Computed values

ordered Zr₀.₅Ti₀.₅NbN₂ [No. 160] (-1% equibiaxial strain in (0001)) was studied in optB86b-vdW, where its electronic DOS in a window of about ±0.2 eV centered on the Fermi energy equals 0.416 states/eV per atom.
tungsten triselenide [No. 129] was studied in LDA (remark: doubtful), where its electronic DOS in a window of about ±0.2 eV centered on the Fermi energy equals 0.305 states/eV per atom.
As measured, MnNiSb (F-43m) has an ordered moment of 3.85 μB (half-Heusler, for Mn, spin moment only, XMCD sum rules). Within r2SCAN, half-Heusler MnNiSb is found to have an electronic DOS in a window of about ±0.2 eV centered on the Fermi energy of 0.285 states/eV per atom, a mean carrier speed at the Fermi energy of 7.776 10⁵ m/s, a spin polarisation of the electronic states near the Fermi level of 56.14 % and a maximum atom-resolved spin moment of 3.948 μB.
NiAs-type MoN [P63/mmc] (+3% uniaxial strain along [11-20]) was studied in PBE, where its electronic DOS in a window of about ±0.2 eV centered on the Fermi energy equals 0.476 states/eV per atom, its mean carrier speed at the Fermi energy equals 6.761 10⁵ m/s, its ΔE vs. the undeformed cell equals 12.04 meV/atom and its applied uniaxial stress (σ > 0 for tension) equals 12.62 GPa.
TaNbRu6 [P4/mmm] (+0.75% uniaxial strain along [100]) was studied in PBEsol, where its electronic DOS in a window of about ±0.2 eV centered on the Fermi energy equals 1.136 states/eV per atom and its applied uniaxial stress (σ > 0 for tension) equals 1.927 GPa.
Hf5CN4 [R-3m] (+1.5% uniaxial strain along [1-100], other dimensions held) was studied in PBE, where its electronic DOS in a window of about ±0.2 eV centered on the Fermi energy equals 0.304 states/eV per atom, its ΔE vs. the undeformed cell equals 3.609 meV/atom and its applied uniaxial stress (σ > 0 for tension) equals 6.577 GPa.
InCuCo [No. 156] was studied in PBEsol, where its electronic DOS in a window of about ±0.2 eV centered on the Fermi energy equals 1.028 states/eV per atom, its mean carrier speed at the Fermi energy equals 2.556 10⁵ m/s, its spin polarisation of the electronic states near the Fermi level equals -55.75 % and its maximum atom-resolved spin moment equals 0.938 μB.
MoTi₂NbC₄ [No. 35] was studied in LDA, where its electronic DOS in a window of about ±0.2 eV centered on the Fermi energy equals 0.777 states/eV per atom.
NiCo₂Si₆ [No. 71] was studied in PBE, where its electronic DOS in a window of about ±0.2 eV centered on the Fermi energy equals 0.243 states/eV per atom.
Al₃NAsSb [No. 156] was studied in LDA, where its electronic DOS in a window of about ±0.2 eV centered on the Fermi energy equals 0.207 states/eV per atom.
W₂MoN₃ [No. 139] (under 6 GPa) was studied in r2SCAN, where its electronic DOS in a window of about ±0.2 eV centered on the Fermi energy equals 0.286 states/eV per atom.
SnNiCoSi [No. 99] (-1.5% equibiaxial strain in (001)) was studied in AM05 (remark: doubtful), where its electronic DOS in a window of about ±0.2 eV centered on the Fermi energy equals 0.549 states/eV per atom.